{"formula": "rhombohedral PbZnIn2O6", "sg": "R3", "xc": "DFT-r2SCAN", "formation energy per atom [eV per atom]": -1.51}
{"formula": "La2Pd3Al4Ge", "sg": "P-4m2", "xc": "DFT-r2SCAN", "real part of the dielectric function at 633 nm": -3.6, "imaginary part of the dielectric function at 633 nm": 19}
{"formula": "orthorhombic HoPt2Si", "sg": "Pnma", "xc": "DFT-r2SCAN", "elastic stiffness C44 [GPa]": 51.4, "elastic stiffness C55 [GPa]": 77.9, "elastic stiffness C66 [GPa]": 37.9}
{"formula": "tetragonal Hf4Ru5Ga", "sg": "P4/mmm", "xc": "DFT-r2SCAN", "mean imaginary part of the interband dielectric function from 800 to 2500 nm": 17}